Calculated properties

compound, symmetry, case, method, ground-state Bader charge of In [e]
zinc-blende ZnSe, F-43m, "In on Zn's site next to Li on Zn's site, charge 0, atom: In with 4 Se at 2.55 to 2.60 Å, part of the defect", r2SCAN, 1.12